When C2H4* + O* → CH2CH* + OH* on Mo(110) is calculated with optB88-vdW//rev-vdW-DF2 (remark: the same calculation in rev-vdW-DF2 missed its lab check), the activation barrier from the separately adsorbed reactants is 1.50 eV.
When conversion of the ring substituent C(CH2)2 to C(CH)(CH2) in adsorbed cyclo[C(C(CH2)2)CCHC(CH3)CHCH] by O*, with formation of OH*, on Ru(10-15) is calculated with RPBE//rev-vdW-DF2, the activation barrier from the separately adsorbed reactants is 1.39 eV.
When IrCl3* + H* → IrCl2* + HCl* on Ir(111) is calculated with rev-vdW-DF2 (remark: this method missed its lab check; only an estimate, as no saddle converged), the activation barrier from the separately adsorbed reactants is 1.01 eV.
We ran optB88-vdW//rev-vdW-DF2 on Rh(CH2CHCH2)3* + O* → Rh(CH2CHCH2)2(CH2CHCH)* + OH* on Rh(111) predosed to 5.1 O per nm² (1.57 nm² cell) (remark: the same calculation in rev-vdW-DF2 missed its lab check on clean surfaces' barriers) and found that its activation barrier from the separately adsorbed reactants is 0.69 eV.